r²SCAN gives the HfZrN2IBr (001) surface in P21/m, #11 an ionization potential of 5.89 eV.

HSE06 predicts that YInSe2 in R-3m has a calculated band-gap energy of 1.25 eV.

rev-vdW-DF2 gives NaSb4I12Br7Cl24 in P1, #1 a calculated band-gap energy of 0.27 eV.

the study of doping limits (r²SCAN+rVV10, against HSE06's band edges) predicts that TeO3 in P21/m, #11 has a p-type doping limit relative to the valence band maximum of 1.38 eV and an n-type pinning energy below the CBM of -2.25 eV.